Computed values

MoWGeSi<sub>3</sub> (#6) by DFT-PBEsol → shortest distance from W to its first shell of neighbours 2.591 Å, longest distance from W to its first shell of neighbours 2.719 Å